Calculated properties

(001) Zr4Cd2O surface (C2/m, monoclinic) | DFT-r2SCAN | E_surf 1.41 J m-2
(110) A15 Mo3Pt surface | r2SCAN+rVV10 | E_surf 3.37 J m-2
La3Ir2B2N3 (I4/mmm), (112) surface | DFT-r2SCAN | E_surf 1.23 J m-2
Na6GaAs3 (P21/c), (001) surface | r2SCAN+rVV10 | E_surf 0.42 J m-2
(011) SrSn2O3 surface (Pnma, orthorhombic) | DFT-r2SCAN | E_surf 0.39 J m-2
LaPt4B (P6/mmm), (0001) surface | DFT-r2SCAN | E_surf 1.52 J m-2
(321) Os3Ge7 surface (Im-3m, cubic) | DFT-r2SCAN | E_surf 1.33 J m-2
(001) ThAuAl2 surface (Cmcm, orthorhombic) | DFT-r2SCAN | E_surf 1.15 J m-2
(101) CdIn2Br4 surface (Pbam, orthorhombic) | DFT-r2SCAN | E_surf 0.13 J m-2
(103) Ta2Mo3 surface (I4/mmm, tetragonal) | DFT-r2SCAN | E_surf 3.32 J m-2
(20-21) Ti2GeC MAX phase surface (P6_3/mmc, hexagonal) | DFT-r2SCAN | E_surf 1.99 J m-2
(100) sulvanite Cu3VS4 surface (P-43m, cubic) | DFT-r2SCAN | E_surf 0.57 J m-2
CaRh2O4 (Pnma), (001) surface | DFT-r2SCAN | E_surf 1.67 J m-2
(111) LiCu15Zn8Ge8S32 surface (P-4, tetragonal) | DFT-r2SCAN (remark: may be polar) | E_surf 0.59 J m-2
(1-101) LaY7Cr8Te8O48 surface (P-1, triclinic) | r2SCAN+U (remark: may be polar) | E_surf 1.31 J m-2
(211) B2 HfCo surface (Pm-3m, cubic) | DFT-r2SCAN | E_surf 2.46 J m-2
(103) MgSiSb2 surface (I-42d, tetragonal) | r2SCAN+rVV10 (remark: may be polar) | E_surf 0.74 J m-2
Fe8Al (I4/mmm), (110) surface | DFT-r2SCAN | E_surf 2.27 J m-2
(100) CuSi2Sb3 surface (Cc, monoclinic) | DFT-r2SCAN | E_surf 0.66 J m-2
Pd4Se (P-421c), (100) surface | DFT-r2SCAN | E_surf 1.20 J m-2
(110) rutile TiO2 surface (P4_2/mnm, tetragonal) | r2SCAN+rVV10 | E_surf 1.02 J m-2; vs expt.: TiO2 (rutile, P42/mnm): mean surface energy 2.2 J/m² (anhydrous surface)
(0001) MnZrO3 surface (R-3, rhombohedral) | DFT-r2SCAN | E_surf 0.74 J m-2
(110) ZrMo2 Laves phase surface | DFT-r2SCAN | E_surf 2.80 J m-2
(11-26) Ta6MnAl6 surface (R-3m, rhombohedral) | DFT-r2SCAN | E_surf 2.36 J m-2
WSe7F48 (R-3), (10-14) surface | r2SCAN+rVV10 | E_surf 0.12 J m-2
(100) B2 RhGa surface | r2SCAN+rVV10 | E_surf 1.86 J m-2
(130) Mo3N2 surface (Immm, orthorhombic) | DFT-r2SCAN | E_surf 1.72 J m-2
(102) CaZn7Sn8As16 surface (I-4, tetragonal) | DFT-r2SCAN | E_surf 0.65 J m-2
NbGeAs (P4/nmm), (001) surface | DFT-r2SCAN | E_surf 0.98 J m-2
(010) Zn16AsSe15 surface (Cm, monoclinic) | DFT-r2SCAN | E_surf 0.38 J m-2
(010) Y3GaO surface (Pnma, orthorhombic) | r2SCAN+rVV10 | E_surf 1.22 J m-2
(110) ThHf2N4 surface (Cmcm, orthorhombic) | DFT-r2SCAN | E_surf 1.60 J m-2